Simulation summary

Task: estimate the PET-OMAD-S (machine-learned potential) result for hexagonal Cd₂Al in No. 189 (remark: without LO-TO splitting).
Answer: top zone-centre optical mode 210 cm-1

Q: What does GGA-PBEsol give for cubic CuHf₃N₄ in No. 221 (remark: without LO-TO splitting)?
A: The top zone-centre optical mode is 557 cm-1.

Q: What does r²SCAN give for SrCu2SiS4 in I-42m (+3.6% biaxial strain in the (001) plane, other dimensions held) (remark: without LO-TO splitting)?
A: The top zone-centre optical mode is 486 cm-1.

Task: estimate the GGA-PBEsol result for rhombohedral Mg₂Hg₂S₃Se in No. 160 ((11-20)-plane biaxial strain: -3%) (remark: without LO-TO splitting).
Answer: top zone-centre optical mode 362 cm-1

Q: What does r2SCAN+rVV10 give for monoclinic NbWTe₄ in No. 10 (remark: without LO-TO splitting)?
A: The top zone-centre optical mode is 268 cm-1.

Q: What does BEEF-vdW give for CsCl-type LaAg in Pm-3m (remark: without LO-TO splitting)?
A: The top zone-centre optical mode is 105 cm-1.

Task: estimate the MACE-MPA-0+D3(BJ) (machine-learned potential) result for tetragonal Ca₃ZnN₂O in No. 123 (remark: without LO-TO splitting).
Answer: top zone-centre optical mode 685 cm-1

Q: What does GGA-PBEsol give for hexagonal InFeO₃ in No. 194 (at 9 GPa) (remark: not the ground state; doubtful; without LO-TO splitting)?
A: The top zone-centre optical mode is 721 cm-1.

Task: estimate the HSE06 result for orthorhombic ZnPbHg₂SeTe₃ in No. 25 (remark: without LO-TO splitting).
Answer: top zone-centre optical mode 189 cm-1

Task: estimate the GFN1-xTB (tight binding) result for rhombohedral InGa₃P₃Sb in No. 160 ((0001)-plane biaxial strain: -0.5%) (remark: without LO-TO splitting).
Answer: top zone-centre optical mode 357 cm-1

Q: What does SevenNet-l3i5 (machine-learned potential) give for tetragonal Na₄OCl₂ in No. 139 (remark: without LO-TO splitting)?
A: The top zone-centre optical mode is 434 cm-1.

Task: estimate the r²SCAN result for orthorhombic FeNi₄ in No. 71 (remark: without LO-TO splitting).
Answer: top zone-centre optical mode 280 cm-1

Task: estimate the GGA-PBEsol result for monoclinic MgSc₂HfN₄ in No. 10 (+1% [100] uniaxial strain) (remark: without LO-TO splitting).
Answer: top zone-centre optical mode 666 cm-1

Q: What does PET-OMAD-S (machine-learned potential) give for rhombohedral AlGaAsSb in No. 160 (remark: without LO-TO splitting)?
A: The top zone-centre optical mode is 350 cm-1.

Q: What does GGA-PBEsol give for orthorhombic Cu₃TaSe₂Te₂ in No. 35 (remark: without LO-TO splitting)?
A: The top zone-centre optical mode is 273 cm-1.

Task: estimate the HSEsol result for tetragonal SrCuBiF in No. 129 (remark: without LO-TO splitting).
Answer: top zone-centre optical mode 301 cm-1

Q: What does GFN1-xTB (tight binding) give for tetragonal InB₄P₃As₂ in No. 119 (remark: without LO-TO splitting)?
A: The top zone-centre optical mode is 759 cm-1.

Task: estimate the r²SCAN result for GaIn4P2As3 in Imm2 (+3% biaxial strain in the (001) plane, other dimensions held) (remark: without LO-TO splitting).
Answer: top zone-centre optical mode 305 cm-1

Q: What does r2SCAN+rVV10 give for Hf2SnPtTe8 in P3m1 (remark: without LO-TO splitting)?
A: The top zone-centre optical mode is 197 cm-1.

Q: What does MACE-MPA-0 (machine-learned potential) give for orthorhombic Mg₂Cd₂HgTe₅ in No. 44 (remark: without LO-TO splitting)?
A: The top zone-centre optical mode is 233 cm-1.

Task: estimate the MACE-MPA-0 (machine-learned potential) result for rhombohedral MgZn₃S₂Se₂ in No. 166 (in the MgCd₃S₂Se₂ lattice) (remark: without LO-TO splitting).
Answer: top zone-centre optical mode 227 cm-1

Q: What does CHGNet 0.3.0 (machine-learned potential) give for monoclinic MgZnPbSnS₄ in No. 10 (remark: without LO-TO splitting)?
A: The top zone-centre optical mode is 268 cm-1.

Q: What does GGA-PBEsol give for tetragonal CaLa₂Zn₃ in No. 123 (remark: without LO-TO splitting)?
A: The top zone-centre optical mode is 169 cm-1.

Q: What does r²SCAN give for tetragonal ScTi₃Ag₄ in No. 107 (in the Zr₃ScAg₄ lattice) (remark: without LO-TO splitting)?
A: The top zone-centre optical mode is 232 cm-1.

Q: What does GGA-PBEsol give for monoclinic MgLa₂SiO₆ in No. 12 (in the MgLa₂TiO₆ lattice) (remark: without LO-TO splitting)?
A: The top zone-centre optical mode is 662 cm-1.

Task: estimate the GGA-PBEsol result for MgMo2O4 in Fd-3m (at 9 GPa) (remark: without LO-TO splitting).
Answer: top zone-centre optical mode 795 cm-1

Task: estimate the r²SCAN result for cubic VMnAl₂ in No. 216 (-2% [110] uniaxial strain) (remark: without LO-TO splitting).
Answer: top zone-centre optical mode 437 cm-1

Task: estimate the r²SCAN result for monoclinic BaYBS₄ in No. 12 (remark: without LO-TO splitting).
Answer: top zone-centre optical mode 894 cm-1

Task: estimate the GGA-PBEsol result for tetragonal IrPtNi₂Ge₂ in No. 99 (remark: without LO-TO splitting).
Answer: top zone-centre optical mode 291 cm-1

Task: estimate the GGA-PBEsol result for cubic Cs₂RbRhCl₆ in No. 225 (remark: without LO-TO splitting).
Answer: top zone-centre optical mode 330 cm-1

Q: What does rVV10 give for ScInSb2Te6 in R3m (remark: without LO-TO splitting)?
A: The top zone-centre optical mode is 210 cm-1.

Task: estimate the r2SCAN+rVV10 result for tetragonal Cu₂Bi₂O₂SSe in No. 99 (remark: without LO-TO splitting).
Answer: top zone-centre optical mode 437 cm-1